Computed values

LaMnGa6 (P4/mmm) by r2SCAN → CIE L* 81, colour parameter a* 2, b* value 0.00, CIELAB chroma 2
TaNb5 (Cmmm) by r2SCAN → CIE L* 77, colour parameter a* 2, b* value -4, CIELAB chroma 4
YbHg$_2$ (P6/mmm) by r2SCAN → CIE L* 86, colour parameter a* -4, b* value 15, CIELAB chroma 15
TaPtGe (Pnma) by r2SCAN → CIE L* 74, colour parameter a* 0.00, b* value 0.00, CIELAB chroma 0.00
SrNi6Sn6 (Immm) by r2SCAN → CIE L* 75, colour parameter a* 1, b* value 0.00, CIELAB chroma 1
PrZn$_{11}$ (I4$_1$/amd) by r2SCAN → CIE L* 86, colour parameter a* -2, b* value -2, CIELAB chroma 3
BaMg$_3$Zn (P2$_1$/m) by r2SCAN → CIE L* 86, colour parameter a* 0.00, b* value 2, CIELAB chroma 2
CaMgAg4Zn2 (R-3m) by r2SCAN → CIE L* 94, colour parameter a* -7, b* value 24, CIELAB chroma 25
V$_6$MoAl (Pm$\bar{3}$) by r2SCAN → CIE L* 83, colour parameter a* 2, b* value 4, CIELAB chroma 4
Zr3Tc2Cu (P4/mmm) by r2SCAN → CIE L* 77, colour parameter a* -1, b* value -4, CIELAB chroma 4
CaPtAg (Cmcm) by r2SCAN → CIE L* 78, colour parameter a* 3, b* value 8, CIELAB chroma 9
Ba$_2$AuZn$_6$Ga (C2/m) by r2SCAN → CIE L* 81, colour parameter a* 2, b* value -1, CIELAB chroma 2